Calculated properties

r2SCAN gives the 11 O atoms (those within 4 Å of the defect) at interstitial H (charge -1; as H on metal; nearest metals Zn at 1.6 Å, Zn at 1.7 Å, Ga at 2.7 Å, Zn at 3.1 Å and In at 3.1 Å) in low-density a-InGaZnO₄ (ρ = 5.24 g/cm³) (remark: not checked against measurements; a learned potential made the glass; usually not the lowest form at this charge; without the cell's charged background, about 0.2 eV higher per unit of positive charge) an average O 1s XPS binding-energy shift (initial-state approximation, referenced to the same atoms without the defect) of -0.11 eV.
PBEsol on HSE06 geometries gives the model's 3 O atoms bonded to two Al and one In in the amorphous Al2O3 in a stack of amorphous-Al₂O₃/bixbyite-In₂O₃(001) stack (remark: atoms' shifts narrowly missed their lab check; one small model of the interface; includes this model's interface dipole) a mean initial-state O 1s binding-energy shift (relative to the mean line inside the bixbyite In2O3) of -0.70 eV, a lowest initial-state O 1s binding-energy shift (relative to the mean line inside the bixbyite In2O3) of -0.83 eV and a highest initial-state O 1s binding-energy shift (relative to the mean line inside the bixbyite In2O3) of -0.57 eV.
r2SCAN predicts that the 11 O atoms (those within 4 Å of the defect) at an O vacancy (charge 0; the missing O was bonded to 3 Ga; nearest metals Ga at 1.4 Å, Ga at 1.6 Å, Ga at 3.3 Å, Zn at 3.3 Å and Zn at 3.3 Å) in a-InGaZnO (In:Ga:Zn = 1:3:2) (remark: not checked against measurements; a learned potential made the glass) has an average O 1s XPS binding-energy shift (initial-state approximation, referenced to the same atoms without the defect) of -0.04 eV.
r2SCAN gives the 9 non-hydroxyl O atoms (those within 4 Å of the defect) at interstitial H (charge -1; as a hydroxyl; nearest metals Zn at 2.4 Å, Zn at 2.4 Å, Zn at 2.6 Å, In at 2.9 Å and In at 3.0 Å) in a-InGaZnO (In:Ga:Zn = 2:1:2) (remark: not checked against measurements; a learned potential made the glass; it may ionize in a larger cell; metals trap two of the electrons, and in HSE06 such forms are almost never as stable as charge +1; includes a lasting rearrangement of the glass; without the cell's charged background, about 0.2 eV higher per unit of positive charge) an average O 1s XPS binding-energy shift (initial-state approximation, referenced to the same atoms without the defect) of -0.09 eV.
r2SCAN predicts that the 17 O atoms (those within 4 Å of the defect) at an O vacancy holding two H (charge 0; as two H on metals; the missing O was bonded to 4 In; nearest metals In at 1.8 Å, In at 2.4 Å, In at 2.5 Å, In at 3.1 Å and In at 3.7 Å) in non-crystalline In₂O₃ (remark: not checked against measurements; a learned potential made the glass) has an average O 1s XPS binding-energy shift (initial-state approximation, referenced to the same atoms without the defect) of -0.11 eV.
r2SCAN predicts that the 12 O atoms (those within 4 Å of the defect) at an O vacancy (charge 0; the missing O was bonded to 2 In and 2 Ga; nearest metals Ga at 1.8 Å, In at 1.8 Å, Ga at 2.2 Å, In at 2.8 Å and Ga at 3.5 Å) in amorphous In-Ga oxide (In:Ga = 1:2) (remark: not checked against measurements; a learned potential made the glass; includes a lasting rearrangement of the glass) has an average O 1s XPS binding-energy shift (initial-state approximation, referenced to the same atoms without the defect) of -0.01 eV.
r2SCAN gives the 13 O atoms (those within 4 Å of the defect) at an O vacancy (charge 0; the missing O was bonded to 3 In and 1 Zn; nearest metals In at 1.8 Å, In at 2.0 Å, Zn at 2.1 Å, In at 2.6 Å and Ga at 3.3 Å) in amorphous In-Ga-Zn oxide (In:Ga:Zn = 2:1:1) (remark: not checked against measurements; a learned potential made the glass) an average O 1s XPS binding-energy shift (initial-state approximation, referenced to the same atoms without the defect) of 0.07 eV.
r2SCAN gives the 12 O atoms (those within 4 Å of the defect) at interstitial H (charge -1; as H on metal; nearest metals In at 1.8 Å, In at 2.1 Å, In at 2.8 Å, In at 2.8 Å and In at 2.8 Å) in amorphous In-Ga-Zn oxide (In:Ga:Zn = 10:1:1) (remark: not checked against measurements; a learned potential made the glass; usually not the lowest form at this charge; without the cell's charged background, about 0.2 eV higher per unit of positive charge) an average O 1s XPS binding-energy shift (initial-state approximation, referenced to the same atoms without the defect) of -0.15 eV.
r2SCAN predicts that the 12 O atoms (those within 4 Å of the defect) at an O vacancy (charge 0; the missing O was bonded to 1 In and 3 Zn; nearest metals Zn at 1.4 Å, Zn at 1.8 Å, In at 2.0 Å, Zn at 2.5 Å and Zn at 3.1 Å) in amorphous indium-zinc oxide (1:3 In:Zn) (remark: not checked against measurements; a learned potential made the glass; the structure isn't a minimum in HSE06) has an average O 1s XPS binding-energy shift (initial-state approximation, referenced to the same atoms without the defect) of 0.01 eV.
r2SCAN predicts that the 15 O atoms (those within 4 Å of the defect) at an O vacancy holding two H (charge 0; as two H on metals; the missing O was bonded to 1 In and 2 Ga; nearest metals Ga at 2.1 Å, Ga at 2.4 Å, In at 2.5 Å, Ga at 2.9 Å and Ga at 3.3 Å) in a-InGaZnO (In:Ga:Zn = 1:4:1) (remark: not checked against measurements; a learned potential made the glass) has an average O 1s XPS binding-energy shift (initial-state approximation, referenced to the same atoms without the defect) of -0.03 eV.
PBEsol on HSE06 geometries gives the model's 5 O atoms bonded to two Zn, one Ga and one In in the amorphous InGa3Zn2O8 in a stack of non-crystalline HfO₂ layer over a non-crystalline InGa₃Zn₂O₈ underlayer (remark: atoms' shifts narrowly missed their lab check; one small model of the interface) a site-averaged O 1s XPS binding energy shift from the mean peak position inside the amorphous InGa₃Zn₂O₈ (initial-state approximation) of -0.07 eV, a lower end of the range of initial-state O 1s binding energy shifts from the average line inside the amorphous InGa₃Zn₂O₈ of -0.33 eV and a maximum initial-state O 1s XPS chemical shift, measured from the mean peak position inside the amorphous InGa₃Zn₂O₈ of 0.23 eV.
r2SCAN gives the 14 O atoms (those within 4 Å of the defect) at an O vacancy (charge 0; the missing O was bonded to 1 Ga and 2 Zn; nearest metals Zn at 1.4 Å, Ga at 1.5 Å, Zn at 2.2 Å, Ga at 3.2 Å and Ga at 3.5 Å) in amorphous gallium-zinc oxide (1:2 Ga:Zn) (remark: not checked against measurements; a learned potential made the glass) an average O 1s XPS binding-energy shift (initial-state approximation, referenced to the same atoms without the defect) of -0.02 eV.